First-principles data

Formula, System, Method, Enthalpy of mixing from the two-dimensional end members NiGaS2Br2 and NiGaS2Cl2 of the same structure type [meV atom⁻¹]
Ni2Ga2S4BrCl3, two-dimensional (2D) nanosheet, PET-OMat-S (machine-learned potential), -4.881